{"formula": "WNi4Ru", "sg": "Cmmm", "xc": "r2SCAN", "formation energy [eV per atom]": 0.01}
{"formula": "KAuUSe3", "sg": "Cmcm", "xc": "r2SCAN+rVV10", "formation energy [eV per atom]": -1.22}
{"formula": "Pd8GeAs2", "sg": "C2/m", "xc": "r2SCAN", "formation energy [eV per atom]": -0.40}
{"formula": "Mg4PtZn2", "sg": "R-3m", "xc": "r2SCAN", "formation energy [eV per atom]": -0.32}
{"formula": "PtTi3Se6", "sg": "R-3", "xc": "r2SCAN", "formation energy [eV per atom]": -1.10}
{"formula": "MgVB14", "sg": "Imma", "xc": "r2SCAN", "formation energy [eV per atom]": -0.14}
{"formula": "CaNiRhAs2", "sg": "P4/nmm", "xc": "r2SCAN", "formation energy [eV per atom]": -0.82}
{"formula": "K2Dy4Cu4Se9", "sg": "C2/m", "xc": "r2SCAN", "formation energy [eV per atom]": -1.51}